compound, theory, remark, E_ads(step foot) relative to the gas-phase atom (negative = exothermic) [eV]
single adatom of Rh at a step of type A (square microfacet) on Zn(0001), GGA-PBEsol, "the same calculation in r2SCAN+rVV10 missed its lab check on metal adatoms; a lower site may have been missed; the adatom is metastable, as it's lower once it enters or rearranges the surface; the adatom is partly embedded, or the surface buckles under it", -5.864